First-principles data

Calculations on Ca2MnBr6 (space group C2/m, No. 12) with LDA (remark: doubtful) yield a harmonic average of the effective mass of holes over crystal directions of 1.911 mₑ.
With rVV10, we obtain for YNbIr2Sb2 (space group Pmn21, No. 31) a harmonic average of the effective mass of holes over crystal directions of 0.546 mₑ.
With PBEsol, we obtain for Na2Nb2Se3S (space group P3m1, No. 156) a harmonic average of the effective mass of holes over crystal directions of 0.709 mₑ, a VRH shear modulus G of 44.99 GPa, a VRH-averaged elastic modulus E of 111.4 GPa, a C11 of 146.4 GPa and a C12 of 42.45 GPa.
With rev-vdW-DF2, we obtain for a 2D sheet of In2Sb4Te9 (space group Cm, No. 8) (2 layers thick) (remark: doubtful: the gap is so narrow that the bands may be inverted) a harmonic average of the effective mass of holes over crystal directions of 0.286 mₑ.
With HSE06, we obtain for Ca6HfSe6S2 (space group I4/mmm, No. 139) a harmonic average of the effective mass of holes over crystal directions of 0.535 mₑ and a mixing enthalpy with respect to Fm-3m Ca6HfS8 and Fm-3m Ca6HfSe8 of 8.192 meV/atom.
With r2SCAN, we obtain for BaAgBiS3 (space group P21/m) (remark: doubtful) a harmonic average of the effective mass of holes over crystal directions of 1.543 mₑ.
With PBEsol, we obtain for Ga4PAs2Sb (space group I-4, No. 82) a harmonic average of the effective mass of holes over crystal directions of 0.080 mₑ.
Calculations on InGa5Te3Se3 (space group Cm, No. 8) with rVV10 yield a harmonic average of the effective mass of holes over crystal directions of 0.192 mₑ, a VRH shear modulus G of 14.90 GPa, a VRH-averaged elastic modulus E of 37.56 GPa and a polycrystalline Poisson's ratio ν (Hill average) of 0.261.